{"compound": "TmBiPo3", "space_group": "R3m", "method": "optB86b-vdW", "remark": "4f moments left out", "net magnetic moment per unit area of a freestanding monolayer [μB per nm²]": 0}